Simulation summary

When the Te–vacancy complex (TeAs–VAs) in CuAu-type InGaAs$_2$ (In and Ga in alternate (001) planes (the real alloy is mostly random), charge 0, atom: Te with 2 Ga at 2.70 Å and 2 In at 2.81 to 3.43 Å, part of the defect) is calculated with r2SCAN ΔSCF (remark: such values missed their lab check, which had only other elements; one k-point can split like atoms by about 0.3 eV), the Te 3d BE shift referenced to the tellurium-on-arsenic defect with charge +1 is -0.56 eV, the initial-state term of ΔE$_B$(Te 3d) (reference: Te on the As site, defect charge +1) is -0.55 eV and the final-state contribution to the Te 3d core-level shift relative to Te on the As site in charge state +1 is -0.01 eV.